Calculated properties

formula	space group	method	remark	result
luzonite-type Ga3AlAs4	-	HSE06 with spin–orbit coupling	-	Seebeck coefficient S of the undoped material at 900 K -458 μV K⁻¹
monoclinic Sr2CaAl2As4	C2/m	r2SCAN with spin–orbit coupling	The undoped crystal's own electrons and holes change the coefficient by 10 μV/K or more up to 10¹⁸ per cm³ at 600 K and up to 10¹⁹ at 900 K, and the second set's often at heavier doping and lower temperature too. Those values, of which some even have their sign reversed, hang on the gap, and on giving electrons and holes the same relaxation time. r2SCAN usually makes a gap too narrow. HSE06 gives these bands a gap of 0.78 eV	intrinsic S(300 K) along the σ_max axis -842 μV K⁻¹; intrinsic S(600 K) along the σ_max axis -471 μV K⁻¹; intrinsic S(900 K) along the σ_max axis -349 μV K⁻¹; Seebeck coeff. (intrinsic, 2nd most conductive direction, 300 K) 445 μV K⁻¹; Seebeck coeff. (intrinsic, 2nd most conductive direction, 600 K) 316 μV K⁻¹; Seebeck coeff. (intrinsic, 2nd most conductive direction, 900 K) 266 μV K⁻¹